At the PET-OMat-S (machine-learned potential) level, intermetallic Mg2PtPd3 (space group Cmmm, no. 65) shows a V/N of 15.9 Å^3/atom.

At the GGA-PBEsol level, Cs2GeF2BrCl3 (space group Fmm2) shows a V/N of 28.4 Å^3/atom.

According to GGA-PBEsol, the rubidium silver bromide RbAgBr3 (space group I4/m, no. 87) has a V/N of 30.0 Å^3/atom.

At the GGA-PBEsol level, the ruthenium bismuth arsenide RuBiAs (space group P2_1/c, no. 14) shows a V/N of 20.8 Å^3/atom.

At the MACE-MPA-0 (machine-learned potential) level, intermetallic MnRuIn2Sn2 (space group P42_12, no. 90) shows a V/N of 20.2 Å^3/atom.

According to GGA-PBEsol, Cd4HgSeTe4 (space group Cm, no. 8) (remark: doubtful: it relaxed to a cell whose proportions differ from the given one's by over 8%) has a V/N of 33.0 Å^3/atom.

According to MACE-MPA-0 (machine-learned potential), Zr2ZnAl (space group Amm2) has a V/N of 19.1 Å^3/atom.

According to HSE06, In2GaAl2Sb5 (space group I-4m2) has a V/N of 31.4 Å^3/atom.

According to MACE-MPA-0 (machine-learned potential), Co5GaBC (space group Imm2, no. 44) has a V/N of 9.6 Å^3/atom.

At the r2SCAN+D3(BJ) level, Os3O6Br5Cl (space group Fmm2) shows a V/N of 20.4 Å^3/atom.

According to Hartree-Fock, Au2InAlTe4 (space group I-42m) has a V/N of 34.4 Å^3/atom.

According to r²SCAN, the tin nickel sulfide SnNi2S3 (space group P-3m1, no. 164) (remark: doubtful) has a V/N of 17.4 Å^3/atom.